Simulation summary

Within r²SCAN+rVV10, C5H8NO3PS in P21/c is found to have an electron effective mass along [100] of 3.3 mₑ and an electron m* (∥ b) of 38 mₑ.
C13H14ClN3O3 in P-1 was studied in r²SCAN+rVV10, where its electron m* at 25° relative to [1−1−1] equals 13 mₑ and its electron m* at 5° relative to [01−1] equals 38 mₑ.
ScSiSe3 in R-3 was studied in r²SCAN+rVV10, where its electron eff. mass (ab plane) equals 0.66 mₑ.
Ba2MgS3 in Pnma was studied in r²SCAN+rVV10, where its electron m* (∥ b) equals 0.37 mₑ, its electron effective mass along [100] equals 0.77 mₑ and its effective electron mass in the c direction equals 0.86 mₑ.